Computed values

Compound & Symmetry & System & Functional & Remark & Result \\
\hline
hexagonal AuInTe$_2$ & #187 & at the lattice parameters of AuGaTe$_2$ & PBE+D3(BJ) & doubtful: the cells may differ in a second way, such as a distortion that only some of them made, so their differences needn't come from the stated change & average distance from each atom to its closest neighbor 2.750 Å; mean distance between the In site and its first-shell neighbors 2.844 Å \\
Sn2TeSe & - & sheet & DFT (PBE) & - & average distance from each atom to its closest neighbor 2.817 Å; thickness t measured between outermost atomic centres 2.911 Å; lattice parameter a 4.405 Å; lattice parameter b 4.578 Å; mean distance between the Sn site and its first-shell neighbors 3.023 Å \\